DFT results

Within DFT (PBEsol), a substitutional Zr impurity at the Sc site in BaScAu (P4/nmm, #129) (1 out of 8) is found to have a density of states within about 0.4 eV of the Fermi level of 1.202 states/eV per atom.
MnPtGe (P-6m2, #187) was studied in DFT (PBEsol), where its density of states within about 0.4 eV of the Fermi level equals 0.488 states/eV per atom, its spin polarisation near the Fermi level equals -25.87 % and its largest spin moment on one atom equals 3.550 μB.
a (11-20)-oriented Co3PtNi2 surface (P3m1, #156) (6.4 Å slab) was studied in DFT (r2SCAN), where its density of states within about 0.2 eV of the Fermi level equals 0.878 states/eV per atom, its spin polarisation near the Fermi level equals -64.54 % and its largest spin moment on one atom equals 2.162 μB.
a (001)-oriented Sr2Pt2Al3 surface (C2/m, #12) (19.4 Å slab) was studied in r2SCAN+SOC (remark: doubtful: it includes the strain energy of another functional's geometry), where its surface energy equals 1.05 J/m2.